Calculated properties

## GdLu3S6 (P21/m)
GGA-PBE results
formation energy: -2.0 eV per atom

## ZnMn4S5 (P3m1)
r2SCAN+rVV10 results
calculated least direct gap: 2.37 eV